Formula	Symmetry	Theory	Atomic volume [Å³/atom]
FeCoSi4 (iron cobalt silicide)	R-3m	vdW-DF	14